First-principles data

Calculations on zinc-blende GaAs (space group F-43m) with DD-RSH-CAM with spin-orbit coupling yield a calculated bandgap energy of 1.4 eV. As measured, it has a band gap of 1.43 eV (zincblende).

Calculations on TaNbO5 (space group C2) with HSE06 yield a calculated bandgap energy of 4.3 eV.

Calculations on SbB3N3F3 (space group P1) with HSE06 yield a calculated bandgap energy of 4.3 eV.

With r2SCAN, we obtain for SrMg2As2 (space group Pnma) a calculated bandgap energy of 1.9 eV.

With HSE06, we obtain for Be2Al5Si2As9 (space group C2221) a calculated bandgap energy of 1.8 eV.

Calculations on Na2SiP2 (space group Ibam) with HSE06 yield a calculated bandgap energy of 1.6 eV.

With r2SCANh, we obtain for Cd16InGe8Si8P31 (space group P1) a calculated bandgap energy of 0.8 eV.

With HSE06, we obtain for Nd2CuInS5 (space group Pnma) (remark: 4f levels left out) a calculated bandgap energy of 1.9 eV.